Crystal, Symmetry, Functional, Result
Al1 Fe1 Si1, No. 107, DFT (r2SCAN), interband ε2 (3 eV) 21; interband ε2 (5 eV) 19
Ge3 Pt7 Sr2 Zr1, No. 119, DFT (r2SCAN), interband ε2 (3 eV) 13; interband ε2 (5 eV) 7.7
Te1 Ti2, No. 139, DFT (r2SCAN), interband ε2 (0.5 eV) 26; interband ε2 (0.75 eV) 20; interband ε2 (1 eV) 16; interband ε2 (1.25 eV) 22; interband ε2 (1.5 eV) 24; interband ε2 (2 eV) 23
Au4 Ga3, No. 139, DFT (r2SCAN), interband ε2 (0.5 eV) 83; interband ε2 (0.75 eV) 67; interband ε2 (1 eV) 74; interband ε2 (1.25 eV) 46; interband ε2 (1.5 eV) 36; interband ε2 (2 eV) 23
filled skutterudite YbCo4P12, -, DFT (r2SCAN), interband ε2 (3 eV) 23; interband ε2 (5 eV) 18
Ba1 In1 Ir1 Mg2, No. 123, DFT (r2SCAN), interband ε2 (3 eV) 14; interband ε2 (5 eV) 5.0
Ni3Cu4Zn2, C2/m, DFT (r2SCAN), interband ε2 (0.5 eV) 48; interband ε2 (0.75 eV) 27; interband ε2 (1 eV) 24; interband ε2 (1.25 eV) 21; interband ε2 (1.5 eV) 20; interband ε2 (2 eV) 16
Al2 Y1 Zn1, No. 63, DFT (r2SCAN), interband ε2 (3 eV) 23; interband ε2 (5 eV) 7.0
MoPd2Au2, P-3m1, DFT (r2SCAN), interband ε2 (0.5 eV) 70; interband ε2 (0.75 eV) 50; interband ε2 (1 eV) 47; interband ε2 (1.25 eV) 32; interband ε2 (1.5 eV) 26; interband ε2 (2 eV) 19
Ca2 Ge4 Ir1 Pt3, No. 115, DFT (r2SCAN), interband ε2 (0.5 eV) 44; interband ε2 (0.75 eV) 47; interband ε2 (1 eV) 35; interband ε2 (1.25 eV) 31; interband ε2 (1.5 eV) 28; interband ε2 (2 eV) 16
Al1 Pd5 Si1, No. 123, DFT (r2SCAN), interband ε2 (0.5 eV) 33; interband ε2 (0.75 eV) 20; interband ε2 (1 eV) 24; interband ε2 (1.25 eV) 37; interband ε2 (1.5 eV) 25; interband ε2 (2 eV) 28
Bi1 Ca2 Ge3 Pt4, No. 115, DFT (r2SCAN), interband ε2 (0.5 eV) 71; interband ε2 (0.75 eV) 40; interband ε2 (1 eV) 29; interband ε2 (1.25 eV) 25; interband ε2 (1.5 eV) 19; interband ε2 (2 eV) 11
B1 C2 Y2, No. 139, DFT (r2SCAN), interband ε2 (3 eV) 5.7; interband ε2 (5 eV) 5.7
B2 Ir3 Pr1, No. 191, DFT (r2SCAN), interband ε2 (3 eV) 16; interband ε2 (5 eV) 11
Ca2YPt, Amm2, DFT (r2SCAN), interband ε2 (3 eV) 4.3; interband ε2 (5 eV) 5.2
Ag1 Al2 Ga5, No. 1, DFT (r2SCAN), interband ε2 (3 eV) 13; interband ε2 (5 eV) 2.3
ZrZn3, P63/mmc, DFT (r2SCAN), interband ε2 (0.5 eV) 36; interband ε2 (0.75 eV) 28; interband ε2 (1 eV) 37; interband ε2 (1.25 eV) 31; interband ε2 (1.5 eV) 22; interband ε2 (2 eV) 17
ordered Ba0.5Sr0.5MgGe, No. 99, DFT (r2SCAN), interband ε2 (3 eV) 14; interband ε2 (5 eV) 5.0
AgAl4, I4/m, DFT (r2SCAN), interband ε2 (3 eV) 12; interband ε2 (5 eV) 2.1
Mg1 P2 Pd5, No. 71, DFT (r2SCAN), interband ε2 (0.5 eV) 71; interband ε2 (0.75 eV) 49; interband ε2 (1 eV) 33; interband ε2 (1.25 eV) 23; interband ε2 (1.5 eV) 16; interband ε2 (2 eV) 15
C1 P1 Th2, No. 166, DFT (r2SCAN), interband ε2 (0.5 eV) 35; interband ε2 (0.75 eV) 13; interband ε2 (1 eV) 5.2; interband ε2 (1.25 eV) 3.0; interband ε2 (1.5 eV) 4.1; interband ε2 (2 eV) 8.6
Sr2PtGa3, Pmm2, DFT (r2SCAN), interband ε2 (0.5 eV) 52; interband ε2 (0.75 eV) 30; interband ε2 (1 eV) 23; interband ε2 (1.25 eV) 25; interband ε2 (1.5 eV) 16; interband ε2 (2 eV) 11
Sr2RhAuAl4, Amm2, DFT (r2SCAN), interband ε2 (0.5 eV) 70; interband ε2 (0.75 eV) 48; interband ε2 (1 eV) 25; interband ε2 (1.25 eV) 21; interband ε2 (1.5 eV) 15; interband ε2 (2 eV) 9.3
Mg5In, P-62m, DFT (r2SCAN), interband ε2 (3 eV) 3.3; interband ε2 (5 eV) 0.60